Simulation summary

DD-r2SCAN run on quartz (silica) [#154], vacancy–H complex (V(Si)–H(i)), net spin 1 μB at charge -2 and 0 μB at charge -3, in a metastable form at charge -2 (remark: one charge is never the lowest (negative U); an unsure charge correction; such values missed their lab check) finished: relaxation energy in charge state -2, from the equilibrium geometry of charge state -3 = 1.44 eV, Huang–Rhys factor in charge state -2, starting from the geometry of charge state -3 = 32, effective vibrational quantum ħΩ at charge -2 along the generalized coordinate Q between charge states -2 and -3 = 38 meV, relaxation energy in charge state -3, from the equilibrium geometry of charge state -2 = 1.47 eV, Huang–Rhys factor in charge state -3, starting from the geometry of charge state -2 = 30, effective vibrational quantum ħΩ at charge -3 along the generalized coordinate Q between charge states -2 and -3 = 41 meV
HISS run on baddeleyite (zirconia), interstitial Zr (Zr(i)), net spin 0 μB at charge 0 and 1 μB at charge -1, in a metastable form at charge 0 (remark: a lower electronic state was found; such values missed their lab check) finished: relaxation energy in charge state 0, from the equilibrium geometry of charge state -1 = 0.74 eV